| crystal | symmetry | system | theory | remark | result |
|---|---|---|---|---|---|
| cubic calcium metasilicate perovskite | No. 221 | substitutional hafnium impurity at the calcium site, 1 in 8 | rVV10 | doubtful: the moment doesn't fit the electron count, so bands are partly filled on this k-mesh | total magnetization of the cell 1.52 μB; maximum local spin moment 1.001 μB |
| BaMgAg2In | I-4m2 | (100) surface, 9.0 Å film | r2SCAN+SOC | - | DOS within ~0.2 eV of EF 0.515 states/eV per atom |
| GaInSb2 | No. 122 | - | hybrid DFT (HSE06) | - | ΔEf -0.23 eV per atom |
| MoPt5 | - | (010) film, about 12 Å thick, with Au for the outermost Pt | DFT (r2SCAN) | - | work function φ 5.22 eV |
| Sr4Nb3O10 | I4/mmm | - | rev-vdW-DF2 | - | DOS within ~0.4 eV of EF 0.251 states/eV per atom |
| Co2Zn2SnSi | Amm2 | - | DFT (r2SCAN) | - | V/N 15.1 Å³/atom |
| MgLa2Ni3Sb4 | P-4m2 | neutral Sb interstitial, 30-atom cell, from the pure elements | MACE-MPA-0 (machine-learned potential) | - | defect formation enthalpy ΔHf 2.09 eV |
| Co3VZr2 | No. 166 | - | DFT (r2SCAN) | - | C33 331.7 GPa; C44 52.14 GPa; ν_VRH 0.306; vL (polycrystal) 6.080 km s⁻¹; S-wave velocity of the polycrystalline material 3.212 km s⁻¹; elastic Debye temperature θD 442.8 K |
| Y2Pd6P3 | P31m | Ta substituting for Y, 1 in 6 | TM | - | DOS within ~0.4 eV of EF 0.472 states/eV per atom |
| Cd3HgS4 | P-43m | Zn substituting for Hg, 1 in 4 | DFT (r2SCAN) | - | cell parameter a 5.860 Å; mean distance between the dopant and its 4 nearest neighbours 2.360 Å; relative change in volume per atom -1.827 % |
| TiNi5Cu2 | I4/mmm | (100) surface, 5.4 Å film | DFT-PBEsol | - | work function φ 4.85 eV |
| Pt3CoFe2 | No. 123 | substitutional nickel impurity at the cobalt site, 12.5% Ni | r2SCAN+rVV10 | - | DOS within ~0.4 eV of EF 0.682 states/eV per atom; degree of spin polarisation around EF -58.57 %; total magnetization of the cell 75.6 μB; maximum local spin moment 3.286 μB |
| Ga7AlSe5S3 | P3m1 | - | r2SCAN+D3(BJ) | - | cell parameter a 3.688 Å; unit cell dimension c 31.84 Å |
| Sn2Ni3Zr2 | No. 160 | - | hybrid DFT (HSE06) | doubtful: it includes the strain energy of another functional's geometry | ΔEf -0.65 eV per atom |
| Ru2Al3 | I4/mmm | Ti substituting for Ru, 1 in 10 | SevenNet-0 (machine-learned potential) | - | energy of substitution 0.32 eV |
| Mg2TeS | No. 65 | - | DFT (r2SCAN) | - | B0 43 GPa |